First-principles data

A Sn_Hf-Cu_i pair in monoclinic HfO2 (charge 0, spin 1/2, about C1 symmetry, nucleus: Cu with 3 O at 1.97 to 2.03 Å, 1 Sn at 2.45 Å and 2 Hf at 2.75 Å, part of the defect, 2.45 Å from the atom with the most spin) was studied in DD-PBE0 on HSE06 geometries (remark: transition-metal guests' couplings missed their lab check; this charge is never the stable one; much of the isotropic part may be the PAW potential's error; the orbital term is left out, and may be large), where its ⁶³Cu isotropic hyperfine constant equals 245 MHz.